According to HSE06 hybrid DFT, TlHg3Se2 (space group C2/m) has a calculated bandgap of 0.2 eV. According to HSE06 hybrid DFT, H12O4AgHfF12 (space group P-1) has a calculated bandgap of 2.4 eV. According to r2SCAN meta-GGA, Ti2GeO6 (space group P-31m) has a calculated bandgap of 1.8 eV. At the HSE06 hybrid DFT level, CuLaKTe4 (space group P4/nmm) shows a calculated bandgap of 0.0 eV. According to HSE06 hybrid DFT, ScSiS3 (space group P-31m) has a calculated bandgap of 2.0 eV. According to DD-r2SCANH with spin-orbit coupling, BiAsS3 (space group Pnma) has a calculated bandgap of 1.5 eV. At the HSE06 hybrid DFT level, In4CdSb4Se (space group Cm) shows a calculated bandgap of 0.5 eV. At the DD-RSH-CAM with spin-orbit coupling level, Na4AlHfSi2O8(PO4) (space group Cc) shows a calculated bandgap of 8.6 eV. According to r2SCAN+rVV10, Ca3SrO4 (space group Pm-3m) has a calculated bandgap of 3.9 eV. At the r2SCAN meta-GGA level, Ti4ON (space group Cmmm) shows a calculated bandgap of 0.0 eV. At the r2SCAN+rVV10 level, Zn2Sn2Sb3N (space group C2) shows a calculated bandgap of 0.0 eV. According to an optimally tuned hybrid with spin-orbit coupling, ZnMg4O5 (space group C2/m) has a calculated bandgap of 6.9 eV. According to r2SCAN meta-GGA, AlHg2CuSe4 (space group I-4) has a calculated bandgap of 0.1 eV. At the r2SCAN meta-GGA level, Al2AuTh (space group Cmcm) shows a calculated bandgap of 0.0 eV. According to HSE06 hybrid DFT, iron cobaltite (Co2FeO4) (space group Imma) has a calculated bandgap of 2.3 eV. At the HSE06 hybrid DFT level, Cs2SiB4O9 (space group C2) shows a calculated bandgap of 6.5 eV. At the HSE06 hybrid DFT level, Zn8OsGe7As12P4 (space group P1) shows a calculated bandgap of 0.9 eV. According to HSE06 hybrid DFT, RuCoSrO5 (space group P21/c) has a calculated bandgap of 1.8 eV. At the HSEsol level, Al31MoSb8As24 (space group Cm) shows a calculated bandgap of 0.5 eV. According to G0W0 with spin-orbit coupling, Zn2Ge2SbP3 (space group C2) has a calculated bandgap of 1.4 eV. According to r2SCAN meta-GGA, FeCoBi2O6 (space group R3) has a calculated bandgap of 1.3 eV. At the HSE06+D3 level, SrSbS2F (space group P4/nmm) shows a calculated bandgap of 0.4 eV. According to r2SCAN+rVV10, SnGa5Sb3Te (space group P1) has a calculated bandgap of 0.4 eV. At the DD-r2SCANH with spin-orbit coupling level, (NH4)2NaGaF6 (space group Fm-3m) shows a calculated bandgap of 12.3 eV.